* Ru2GeGa (space group P4/mmm): DFT-PBEsol lowest optical phonon at the zone centre (negative if imaginary) 89.79 cm⁻¹, resistivity from phonons at 300 K (in the basal plane) 12.18 μΩ cm, resistivity from phonons at 300 K (along c) 12.73 μΩ cm, electron-phonon coupling constant λ 0.877, electrons' mean free path at 300 K 9.059 nm
* SeS (selenium monosulfide) (space group P1), biaxially strained by +3% in the (010) plane: PET-MAD-S 1.6+D3(BJ) (machine-learned potential) (remark: doubtful: it relaxed to a cell whose proportions differ from the given one's by over 8%) lowest optical phonon at the zone centre (negative if imaginary) 55.33 cm⁻¹
* BeMg3SeTeS2 (space group Cm), -0.8% uniaxial strain along [010]: DFT-PBEsol lowest optical phonon at the zone centre (negative if imaginary) 58.14 cm⁻¹, mean electronic relative permittivity 5.108, long-wavelength refractive index (mean over directions) 2.260
* L12 SnPd3: rev-vdW-DF2 lowest optical phonon at the zone centre (negative if imaginary) 104.2 cm⁻¹
* PbPtPO6 (space group P312): DFT-HSE06 lowest optical phonon at the zone centre (negative if imaginary) 108.4 cm⁻¹
* CaGa2Si2 (space group P63/mmc): PET-OMAD-S (machine-learned potential) lowest optical phonon at the zone centre (negative if imaginary) 47.57 cm⁻¹
* Al5P2As2Bi (space group R3m), biaxially strained by -1% in the (0001) plane: PET-OMAD-S (machine-learned potential) lowest optical phonon at the zone centre (negative if imaginary) 35.37 cm⁻¹
* Pd2ScMg2 (space group C2/m), [001] axis strained uniaxially by -0.8%: DFT-r2SCAN lowest optical phonon at the zone centre (negative if imaginary) 81.70 cm⁻¹